Simulation summary

Boltzmann equation in PET-MAD, on a structure that the potential relaxed and DFT didn't predicts that tetragonal AlTaO4 (aluminium tantalate) (space group I4_1md, tetragonal) (temperature: 300, grain: 20) has a proportion of lattice thermal conductivity due to interband phonon tunnelling at 300 K (Boltzmann transport, machine-learned interatomic potential) of 5 %, a proportion of heat-carrying phonon scattering due to 4-phonon interactions at 300 K (Peierls-Boltzmann equation, machine-learning force field) of 5 %, a phonon MFP at 50% of cumulative κ_L at 300 K from the Boltzmann transport equation with an MLIP of 25.8 nm and an average lattice thermal conductivity at 300 K for a grain size of 20 nm (BTE, machine-learning potential) of 4.62 W/m·K.
Boltzmann equation in PET-MAD, on a structure that the potential relaxed and DFT didn't predicts that β-platinum(IV) oxide (space group Pnnm, orthorhombic) (temperature: 300) has a proportion of lattice thermal conductivity due to interband phonon tunnelling at 300 K (Boltzmann transport, machine-learned interatomic potential) of 0.0 %, a proportion of heat-carrying phonon scattering due to 4-phonon interactions at 300 K (Peierls-Boltzmann equation, machine-learning force field) of 4 % and a phonon MFP at 50% of cumulative κ_L at 300 K from the Boltzmann transport equation with an MLIP of 71.9 nm.